[DFT-r2SCAN] Y2ZrTaAs2 (space group Immm): atomic volume = 21.3 Å3/atom
[DFT-PBEsol] orthorhombic BiSbO3 (space group Pna21): atomic volume = 17.1 Å3/atom
[DFT-r2SCAN] orthorhombic Sn4Se3Te (space group Pmmm): atomic volume = 28.5 Å3/atom
[r2SCAN-L] TiRhCo2 (space group I4/mmm), at 4.5 GPa: atomic volume = 12.1 Å3/atom